Formula & Symmetry & Case & Method & Remark & Result \\
\hline
GaN:Zn,Ge (12.5 and 12.5 cat%, respectively), layered hexagonal structure with the layers fixed flat & - & 0 GPa, Ga36Zn6Ge6N48 quasirandom supercell, single configuration & DFT (LDA) & not checked against measurements & energy relative to the wurtzite phase 443.2 meV per formula unit \\
V-doped ZnO (P63mc, 2.78% of Zn sites substituted, 1.2×10²¹ cm⁻³) & - & periodic charge-neutral doping, pristine r2SCAN lattice constants, SOC not included & LAK on r²SCAN geometries & the same calculation in HSE06 missed its lab check & rise of the absorption edge (undoped host with as many electrons in rigid bands) 1.319 eV; optical effective mass (undoped host with as many electrons in rigid bands) 0.469 m_e; unscreened plasma energy (undoped host with as many electrons in rigid bands) 1.86 eV \\
antipolar Pbca phase of ZrO2 with Sr and Nb substituted on 6.25% and 12.5% of the cation sites, respectively & - & 0 GPa, Zr26Nb4Sr2O64 quasirandom supercell, single configuration & DFT-r2SCAN & not checked against measurements & shortest edge of the pseudocubic cell 5.058 Å; middle edge of the pseudocubic cell 5.116 Å; longest edge of the pseudocubic cell 5.282 Å \\
Si–N bond scission by aqueous HF/H3PO4 in the SiN_x model cluster Si(NHSiH3)2F-NHSiH3 & - & microsolvated by 3 additional H2O, c(preassociated etchant) = 1 mol/L, associative path & ωB97M-V/SMD//B3LYP-D4 & this method missed its lab check & electronic energy of the fourth intermediate relative to the separated reactants (adduct) -100.3 kJ/mol; electronic energy of the fourth transition state relative to the separated reactants (2 H transfers) -98.1 kJ/mol; electronic energy of the fifth intermediate relative to the separated reactants (adduct) -151.2 kJ/mol \\
fluorinated monoclinic HfO2(-111), with 18.3 F per nm² & - & one impact of a neutral 50 eV Xe atom, incident along the normal, on a line that passes 1.14 Å from F 1.0 Å above the top and 1.30 Å from Hf 0.5 Å below the top, slab at 0 K, at the moment of the greatest force on the projectile & r²SCAN molecular dynamics & one trajectory, not a mean & force on the projectile 39.9 eV/Å; distance from the projectile to the nearest Hf atom 1.97 Å; depth of the projectile (below the host's highest atom, negative above it) -0.72 Å; kinetic energy of the projectile 16.30 eV \\
gaseous MoO2Cl2(OMe2) & - & name: dichloro(dimethyl ether)dioxomolybdenum & G0W0@ωB97X-D3(BJ)//ωB97X-D3(BJ) & not checked against measurements & binding energy of occupied level 19 (counted from the highest, with levels of like energy grouped) 24.4 eV; binding energy of occupied level 20 (counted from the highest, with levels of like energy grouped) 24.9 eV; binding energy of occupied level 21 (counted from the highest, with levels of like energy grouped) 28.5 eV; binding energy of occupied level 22 (counted from the highest, with levels of like energy grouped) 33.1 eV \\
zinc-blende InP & F-43m, No. 216 & complex formed by a P antisite on the In site and a P antisite on the In site, charge +1, spin 1/2, about C1 symmetry, nucleus: P with 3 P at 2.18 to 2.26 Å, part of the defect, 2.63 Å from the atom with the most spin & DFT-HSE06 & this charge is never the stable one; the isotropic part lacks core polarization & principal ³¹P hyperfine value (smallest in size) 1661 MHz; principal ³¹P hyperfine value (middle in size) 1670 MHz; principal ³¹P hyperfine value (largest in size) 1861 MHz \\
Si–H oxidation reaction between SiF3-H and H2SO5 in water & - & 3 additional explicit water molecules, 1 M preassociated etchant, stepwise oxidation & PBE0-D3(BJ)/SMD//B3LYP-D4 & this method missed its lab check; the change with temperature is unreliable & log10 of the Eyring rate per bond in s⁻¹ (80 °C, 1 mol/L of preassociated etchant) -0.9; log10 of the Eyring rate per bond in s⁻¹ (130 °C, 1 mol/L of preassociated etchant) -0.3 \\
bare Rh(111) & - & Br atom (bonded to Si, and to Rh of the surface; one of 3 alike) of intact adsorbed SiBr4, coverage 1.01 per nm² & RPBE ΔSCF on r²SCAN+rVV10 geometries & its lab check passed, but had no case like this; at best metastable, as a reacted form is lower & core-level Br 3d5/2 binding energy (from the Fermi level, calibrated to one measured line) 70.22 eV \\
aqueous [Zn(C2H8N2)3]²⁺ & - & octahedral, singlet, ligand bound by 6 amine N; ligand, in any protonation state: ethylenediamine & B3LYP-D4/C-PCM with no outer waters & - & highest harmonic wavenumber 3564 cm-1 \\
Ge(100)-(2×1):H,OH (one OH and one H per dimer, every OH on the same side of the row) after substituting Cl for 1.6 OH per nm² & - & removal of one surface atom as GeCl2(g), 1.28 nm² surface cell & RPBE//r²SCAN+rVV10 & not checked against measurements; an upper bound & removal energy (at the easiest site found, with any ligands taken from the surface) 2.45 eV \\
SiHI2* → SiI2* + H* on Ru/Si-terminated CsCl-type RuSi(110) with 10.3 Si/nm² preadsorbed & - & surface cell area 0.97 nm² & r²SCAN+rVV10//rev-vdW-DF2 & the same calculation in rev-vdW-DF2 missed its lab check on clean surfaces' barriers; the saddle has no imaginary mode on a rigid slab; the barrier may be too low, as DFT didn't follow the whole path & activation barrier from the adsorbed reactant 0.54 eV; reverse activation barrier from the separately adsorbed products 1.40 eV; energy of the transition state less that on the clean surface, both relative to the gas 0.68 eV \\
amorphous In-Ga-Zn oxide (In:Ga:Zn = 4:1:1) & - & In atom (bonded to 6 O; 3.53 Å from the defect) at an O vacancy (charge 0; the missing O was bonded to 2 In and 1 Ga; nearest metals Ga at 1.6 Å, In at 1.8 Å, In at 2.5 Å, In at 3.3 Å and In at 3.5 Å) & LAK on r²SCAN geometries & such values missed their lab check, which had only other elements; a learned potential made the glass & quadrupole coupling C_Q of ¹¹⁵In 60 MHz \\
amorphous In-Zn oxide (In:Zn = 2:1) & - & Zn atom (neighbours O at 1.97, 1.98 and 2.01 Å; H at 1.78 Å; nearest metal Zn at 3.00 Å; 1.78 Å from the defect) at an O vacancy with one H 2.7 Å away (charge -1; as H on metal; the missing O was bonded to 3 In and 1 Zn; the metals nearest to the vacant site are In at 1.5 Å, In at 2.1 Å, Zn at 2.2 Å, In at 2.4 Å and In at 3.7 Å) & HSE06 ΔSCF on r²SCAN geometries & not checked against measurements; a learned potential made the glass; it may ionize in a larger cell; metals trap two of the electrons, and in HSE06 such forms are almost never as stable as charge +1; without the cell's charged background, about 0.2 eV higher per unit of positive charge & core-level Zn 2p binding-energy shift (relative to its element's mean in the defect-free film) 0.24 eV \\
a-In-Zn-O (cation ratio In:Zn = 1:2) & - & Zn atom (bonded to 5 O and 1 H; to 6 O without the defect; 1.72 Å from the defect) at interstitial H (charge -1; as H on metal; nearest metals Zn at 1.7 Å, Zn at 1.7 Å, Zn at 2.6 Å, Zn at 2.7 Å and Zn at 2.9 Å) & DFT-r2SCAN & not checked against measurements; a learned potential made the glass; usually not the lowest form at this charge; includes a lasting rearrangement of the glass; without the cell's charged background, about 0.2 eV higher per unit of positive charge; with the core hole its sign may differ & initial-state Zn 1s binding-energy shift (relative to its element's mean in the defect-free film) 0.19 eV; initial-state Zn 1s binding-energy shift (relative to the same atom without the defect) 0.23 eV \\
(101) facet of ZnF2 & - & reaction ZnCl* + F* + HCl(g) → ZnCl2* + HF(g) at a top Zn atom (originally bonded to 5 F), 1.32 nm² surface cell & r²SCAN+rVV10 & not checked against measurements; a state may be metastable & reaction energy of the ligand's uptake -0.27 eV \\
single Hf adatom at an A step (with a square microfacet) of Ir(111) & - & - & r²SCAN+rVV10 & - & energy at the step's foot relative to the terrace -1.529 eV \\
the gas-phase ligand exchange HfI4 + SiH2Cl2 → HfHI3 + SiHCl2I & - & - & r²SCAN-D4//ωB97X-D3(BJ) & not checked against measurements & reaction enthalpy at 298 K 115.8 kJ/mol \\
β-ZrF4(-111) & - & ligand transfer F* + Zn(C2H5)2 → C2H5* + ZnF(C2H5), which hands C2H5 to a top Zr atom (originally bonded to 6 F), 1.80 nm² cell & r²SCAN+rVV10 & the product has a lower form & length of the new C-Zr bond in the product 2.22 Å \\
aqueous Zr(OH)3-OZr(OH)3 + OH⁻ reaction (Zr–O cleavage, ZrO2 cluster model) & - & no extra explicit waters, [etchant] = 1 mol/L, by hydrolysis & ωB97M-V/SMD//B3LYP-D4 & this method missed its lab check; the metal has fewer neighbors than in many solids, so may react far more easily than its film; the metal may hold too few waters; with so few waters the barrier may be far off; ωB97M-V's barriers on metals are below measured ones; forms with a further bridge, which can be much lower, were left out & gas-phase electronic part of the Gibbs energy barrier at 25 °C 87.4 kJ/mol; continuum solvation part of the Gibbs energy barrier at 25 °C -16.4 kJ/mol; zero-point part of the Gibbs energy barrier at 25 °C 5.4 kJ/mol; thermal enthalpy part of the Gibbs energy barrier at 25 °C -6.0 kJ/mol; entropic (-TΔS) part of the Gibbs energy barrier at 25 °C 12.2 kJ/mol \\
a-In-Ga-O (cation ratio In:Ga = 1:5) & - & Ga atom (bonded to 5 O at 1.87 to 2.11 Å), undefected host, quenched structure no. 5 & LAK on r²SCAN geometries & such values missed their lab check; a learned potential made the glass; the sign means little, as η is near 1 & quadrupole coupling C_Q of ⁷¹Ga 14.1 MHz \\
AlH2(CH3)/Ni2Al3(10-11) (Al-terminated) & - & - & rev-vdW-DF2 & - & zero-point energy change on adsorption 0.06 eV; net Bader charge on the adsorbate -0.96 e; work function change on adsorption (one adsorbate per 1.21 nm²) 0.25 eV; highest harmonic wavenumber of the adsorbate 3026 cm-1 \\
amorphous In-Ga-Zn oxide (In:Ga:Zn = 1:3:6) & - & Ga atom (neighbours O at 1.84, 1.88 and 1.95 Å; H at 1.54 Å; nearest metal Zn at 2.86 Å; 1.54 Å from the defect) at an O vacancy holding one H (charge -1; as H on metal; the missing O was bonded to 2 Ga and 1 Zn; nearest metals Ga at 1.7 Å, Zn at 1.9 Å, Ga at 2.5 Å, Zn at 3.2 Å and Ga at 3.3 Å) & DFT-r2SCAN & not checked against measurements; a learned potential made the glass; it may ionize in a larger cell; metals trap two of the electrons, and in HSE06 such forms are almost never as stable as charge +1; without the cell's charged background, about 0.2 eV higher per unit of positive charge; with the core hole its sign may differ & initial-state Ga 1s binding-energy shift (relative to its element's mean in the defect-free film) 0.11 eV; initial-state Ga 1s binding-energy shift (relative to the same atom without the defect) 0.04 eV \\
1L-Al2Se3 (α-In2Se3 type) & - & in a form with sixfold metals and the middle anion off-centre, on its own relaxed lattice & r²SCAN+rVV10 & not checked against measurements & energy relative to the polar form 98.08 meV per 5-atom cell \\
F-covered monoclinic ZrO2(-111), 18.0 F atoms/nm² & - & reaction Zr* + THF(g) → Zr(THF)* at a top Zr atom (originally bonded to 6 F; already out on the surface, 6.4 Å from its lattice site), with surface reconstruction, 1.33 nm² surface cell & rev-vdW-DF2//r²SCAN+rVV10 & not checked against measurements; includes a rearrangement of the surface; the surface has many rebuilt forms, and lower ones may exist; the surface is metastable, as it has a lower form & reaction energy of the ligand's uptake -1.36 eV \\
ZnTe & F-43m & Co on Zn's site, in its lowest form at each charge & DFT-HSE06 & not checked against measurements & isotropic principal value of the elastic dipole (positive if it expands the crystal) (charge 0) -0.4 eV \\
zinc-blende GaAs & F-43m, No. 216 & complex formed by a Ga monovacancy and C substituting for As, spin magnetic moments of 2 and 1 μB in charge states -2 and -3, respectively & DD-r²SCAN & the pair isn't bound at some charges; such barriers missed their lab check, and real ones can be far lower & classical capture barrier from the configuration-coordinate curves (electron capture at charge -2) 0.16 eV; Marcus capture barrier (electron capture at charge -2) 0.37 eV; Marcus capture barrier (hole capture at charge -3) 0.42 eV \\
low-cristobalite SiO2(101) (single-silanol coverage: 4.9 nm⁻²) & - & band of the Si-O stretch of OH bonded to Si (mixed with the motion of the slab's own bonds; one mode per cell) at the reacting site after the step O-HfCl3* + H2Se → O-HfCl2(SeH)* + HCl (earlier: HfCl4 binds at O-H and loses Cl as HCl), cell area 1.6 nm² & rev-vdW-DF2 & not checked against measurements; the product may have lower forms & infrared intensity (per cell, field normal to the surface) 45 km/mol \\
cubic Nb & Im-3m, No. 229 & substitutional Ta (Nb site) at the mixed-character 1/2⟨111⟩ dislocation with 71° between line and Burgers vector, Burgers vector b = 1/2⟨111⟩, ξ = ⟨111⟩, glide on (110), linear defect density of 1 per 8.5 Å & DFT-PBEsol & - & distance from Ta to its nearest atom (at the core) 2.75 Å; Löwdin charge of Ta (at the core) 0.09 e; distance of its best site from the core's centre 5.5 Å; excess Voronoi volume of its best site in the clean core -1.7 % \\
atomic Cl adsorbed on Si-terminated PtSi(011) (axes b < a < c) precovered with 10.1 Si per nm² & - & 1.58 nm² cell & RPBE//rev-vdW-DF2 & the same calculation in rev-vdW-DF2 missed its lab check on clean surfaces & adsorption energy (negative if bound) -3.42 eV; change in adsorption energy from the clean surface (positive if weaker) 0.06 eV \\
hydroxylated α-Al2O3(0001) surface with 15.3 bridging OH groups per nm² & - & band of the antisymmetric deformation of CH3 bonded to C (2 modes per cell) at the reacting site after the step O-H* + Ru(EtCp)2 → O-Ru(EtCp)* + EtCpH, cell area 1.4 nm² & rev-vdW-DF2 & such values missed their lab check in r2SCAN+rVV10; the product may have lower forms & harmonic wavenumber (intensity-weighted mean) 1454 cm-1 \\
aqueous cleavage of the Si-C bond of Si(OH)2-CH2 in the ring Si(OH)2CH2(SiH2CH2)2 (a cluster model of SiC or SiCO) by HF & - & 3 explicit H2O added, c(etchant) = 1 mol/L, alternative path other than the lowest found, dissociative & r²SCAN-D4/SMD//B3LYP-D4 & this method missed its lab check & Gibbs energy barrier at 25 °C (largest rise from the reactants or any minimum reached first) 163.1 kJ/mol \\